Within PBEsol+SOC, MoAl₈ [I4/mmm] is found to have a mean density of states in a window of roughly ±0.2 eV centred on E_F of 0.496 states/eV per atom.

Within r2SCAN, Mg₃Cu₃P₄ [P4̄3m] (with the lattice vectors of Mg₃Cu₃As₄) is found to have a mean density of states in a window of roughly ±0.2 eV centred on E_F of 0.565 states/eV per atom.

Within vdW-DF-cx, Nb₆CuAsP [P6̄] ((0001) plane strained biaxially by -1.2%) is found to have a mean density of states in a window of roughly ±0.2 eV centred on E_F of 0.868 states/eV per atom.

Within r2SCAN, Mg₂Sc₂Li [I4/mmm] ((100) plane strained biaxially by +2%) (remark: doubtful: the average over energy may be far from the value at the Fermi level itself, and can even change the other way) is found to have a mean density of states in a window of roughly ±0.2 eV centred on E_F of 0.914 states/eV per atom.

Within LDA, NiPt2Cu5 [Pmmm] is found to have a mean density of states in a window of roughly ±0.2 eV centred on E_F of 0.745 states/eV per atom.

Within SG4, rock-salt GaAs [Fm3̄m] is found to have a mean density of states in a window of roughly ±0.2 eV centred on E_F of 0.526 states/eV per atom and an average Fermi velocity of 9.643 10⁵ m/s.

Within HSEsol, VRu2Zn [Fm-3m] is found to have a mean density of states in a window of roughly ±0.2 eV centred on E_F of 0.620 states/eV per atom, an average Fermi velocity of 4.422 10⁵ m/s, a modulus of rigidity (Hill average) of 108.5 GPa, a VRH Young's modulus of 287.9 GPa, an elastic tensor component C11 of 376.0 GPa and an elastic tensor component C12 of 226.1 GPa.

Within LDA, Y₂TaCo₂ [Immm] is found to have a mean density of states in a window of roughly ±0.2 eV centred on E_F of 0.954 states/eV per atom.

Within WC, Y₂NiZn₃ [Pmm2] is found to have a mean density of states in a window of roughly ±0.2 eV centred on E_F of 0.804 states/eV per atom.

Within PBEsol, Pd₃In₂ [P3̄m1] is found to have a mean density of states in a window of roughly ±0.2 eV centred on E_F of 0.458 states/eV per atom, an elastic tensor component C11 of 146.6 GPa, an elastic tensor component C12 of 142.2 GPa, an elastic tensor component C13 of 76.14 GPa, an elastic tensor component C33 of 220.8 GPa and an elastic tensor component C44 of 25.94 GPa.

BiTiO₃ [R3̄c] was studied in vdW-DF-C09, where its mean density of states in a window of roughly ±0.2 eV centred on E_F equals 0.436 states/eV per atom.

Cu₂SnSb [P6̄m2] was studied in vdW-DF2, where its mean density of states in a window of roughly ±0.2 eV centred on E_F equals 0.444 states/eV per atom.

Within r2SCAN+SOC, Zr₆CAs [R3̄] is found to have a mean density of states in a window of roughly ±0.2 eV centred on E_F of 0.508 states/eV per atom.

Within HSE06+D3(BJ), HfTaSe₄ [P3̄m1] (with the lattice vectors of TaPtSe₄) is found to have a mean density of states in a window of roughly ±0.2 eV centred on E_F of 0.312 states/eV per atom.

PbCdSnTe₃ [P3m1] ((0001) plane strained biaxially by +3.6%) was studied in vdW-DF3-opt2, where its mean density of states in a window of roughly ±0.2 eV centred on E_F equals 0.046 states/eV per atom, its strain energy equals 12.83 meV/atom and its avg. in-plane stress (+ = tension) equals 1.943 GPa.

W2Ru5Ni [Amm2] (+2% biaxial strain in the (001) plane) was studied in PBEsol (remark: doubtful: the average over energy may be far from the value at the Fermi level itself, and can even change the other way), where its mean density of states in a window of roughly ±0.2 eV centred on E_F equals 0.741 states/eV per atom.

TaRu [P4/mmm] ((100) plane strained biaxially by +0.5%) was studied in TPSS, where its mean density of states in a window of roughly ±0.2 eV centred on E_F equals 1.006 states/eV per atom, its average Fermi velocity equals 4.854 10⁵ m/s, its strain energy equals 0.806 meV/atom and its avg. in-plane stress (+ = tension) equals 1.905 GPa.

Ru₂CoPt₄Cu [P4/mmm] was studied in r2SCAN, where its mean density of states in a window of roughly ±0.2 eV centred on E_F equals 0.898 states/eV per atom, its degree of spin polarisation around E_F equals -17.70 % and its largest atomic spin magnetic moment equals 2.265 Bohr magnetons.

IrCuHgGa [I-4m2] was studied in PBEsol, where its mean density of states in a window of roughly ±0.2 eV centred on E_F equals 0.368 states/eV per atom and its average Fermi velocity equals 6.363 10⁵ m/s.

Within TM, NiRhPdGa [F4̄3m] ((001) plane strained biaxially by +1%) is found to have a mean density of states in a window of roughly ±0.2 eV centred on E_F of 0.971 states/eV per atom, an average Fermi velocity of 1.886 10⁵ m/s, a degree of spin polarisation around E_F of -75.21 % and a largest atomic spin magnetic moment of 0.716 Bohr magnetons.

CaIrGa₆ [P4/mmm] was studied in HSE06, where its mean density of states in a window of roughly ±0.2 eV centred on E_F equals 0.271 states/eV per atom.

Within PBEsol, NiAu₂Cu₅ [Pmmm] (with the lattice vectors of NiZn₂Cu₅) is found to have a mean density of states in a window of roughly ±0.2 eV centred on E_F of 0.376 states/eV per atom.

Within PBEsol, GdMnTiSn₂ [I4̄m2] (remark: not the ground state; doubtful) is found to have a mean density of states in a window of roughly ±0.2 eV centred on E_F of 0.658 states/eV per atom, a degree of spin polarisation around E_F of -12.98 % and a largest atomic spin magnetic moment of 6.912 Bohr magnetons.

Cu₃AsS₄ [P4̄3m] was studied in SCAN, where its mean density of states in a window of roughly ±0.2 eV centred on E_F equals 0.284 states/eV per atom.

Within PBEsol, CuSn₂Te₃ [Immm] (uniaxial strain ∥ [100]: +2.4%) is found to have a mean density of states in a window of roughly ±0.2 eV centred on E_F of 0.390 states/eV per atom, a strain energy of 2.668 meV/atom and a σ_uniaxial (tensile > 0) of 1.315 GPa.

In₃Ag₂Co₂Sb₃ [P3m1] (under 4 GPa) was studied in PBEsol, where its mean density of states in a window of roughly ±0.2 eV centred on E_F equals 0.505 states/eV per atom.

Within r2SCAN, GdPdSn [P6̄2m] is found to have a mean density of states in a window of roughly ±0.2 eV centred on E_F of 0.330 states/eV per atom, a degree of spin polarisation around E_F of 0.59 %, a modulus of rigidity (Hill average) of 47.82 GPa, a VRH Young's modulus of 123.7 GPa, an elastic tensor component C11 of 162.4 GPa and an elastic tensor component C12 of 61.76 GPa.

Within HSE06, SrCu₂GeSb₂ [P3̄m1] ((0001) plane strained biaxially by +2%) is found to have a mean density of states in a window of roughly ±0.2 eV centred on E_F of 0.066 states/eV per atom, a strain energy of 6.556 meV/atom and an avg. in-plane stress (+ = tension) of 2.264 GPa.

Within PBEsol, HfTiMoPd [P4mm] is found to have a mean density of states in a window of roughly ±0.2 eV centred on E_F of 0.651 states/eV per atom and an average Fermi velocity of 3.688 10⁵ m/s.

Sn₄AlC₂Se [P6̄m2] was studied in PBEsol, where its mean density of states in a window of roughly ±0.2 eV centred on E_F equals 0.310 states/eV per atom.

Within HSE06, K₂NbBr₂I₄ [I4/mmm] (remark: doubtful: a missing or small moment may come from starting with too little spin, or none) is found to have a mean density of states in a window of roughly ±0.2 eV centred on E_F of 0.454 states/eV per atom.

Ru₃RhPt₂ [P3m1] was studied in r2SCAN, where its mean density of states in a window of roughly ±0.2 eV centred on E_F equals 1.039 states/eV per atom.